{"formula": "4H-SiC", "case": "Ca replacing Si (CaSi), 1×10²⁰ defects per cm³ on Si k sites of the 4H polytype, +1 charge state, 3 unpaired electrons each, excluding scattering by free carriers, orientationally averaged", "xc": "HSE06 (partly with r²SCAN force constants) + T-matrix and Boltzmann transport", "remark": "the same calculation in r2SCAN missed its lab check on dopants that give free carriers; the defect's scattering is probably a little low; leaves out scattering by the defect's spin or reorientation; from a small supercell, whose images affect the defect strongly", "lattice contribution to thermal conductivity at room temperature including boundary scattering with L_b = 20 nm [W/(m K)]": 24.5, "lattice contribution to thermal conductivity at room temperature including boundary scattering with L_b = 100 nm [W/(m K)]": 50.4, "lattice contribution to thermal conductivity at room temperature including boundary scattering with L_b = 1000 nm [W/(m K)]": 81.7}
{"formula": "alpha-Ga2O3", "sg": "R-3c", "case": "C on O's site, charge +4, C relaxed off the site, like an interstitial beside a vacancy, no free-carrier scattering, averaged over directions", "xc": "r²SCAN + T-matrix and Boltzmann transport", "remark": "this method missed its lab check on dopants that give free carriers; the defect's scattering is probably a little low", "lattice thermal conductivity (LTC) with 1 × 10^17 defects/cm^3 at room temperature [W/(m K)]": 16.3, "phonon thermal conductivity at room temperature and a defect density of 1 × 10¹⁸ cm⁻³ [W/(m K)]": 16.2, "lattice thermal conductivity κ_l (300 K, 1e19 defects/cm³) [W/(m K)]": 14.9, "lattice heat conductivity for 1 × 10²⁰ defects per cubic centimetre at room temperature [W/(m K)]": 9.98, "phonon thermal conductivity at room temperature and a defect density of 1 × 10²¹ cm⁻³ [W/(m K)]": 4.54}
{"formula": "ZnInGaO4", "sg": "#160", "case": "Sn replacing Zn (SnZn), ordered structure, charge state +2, phonon-carrier scattering neglected, defect concentration 1×10²⁰ cm⁻³, directionally averaged", "xc": "HSE06 (partly with r²SCAN force constants) + T-matrix and Boltzmann transport", "remark": "the same calculation in r2SCAN missed its lab check on dopants that give free carriers; the defect's scattering is probably a little low; the real, disordered material conducts heat much less well", "lattice contribution to thermal conductivity at room temperature including boundary scattering with L_b = 20 nm [W/(m K)]": 5.27, "lattice contribution to thermal conductivity at room temperature including boundary scattering with L_b = 100 nm [W/(m K)]": 9.11, "lattice contribution to thermal conductivity at room temperature including boundary scattering with L_b = 1000 nm [W/(m K)]": 15.4}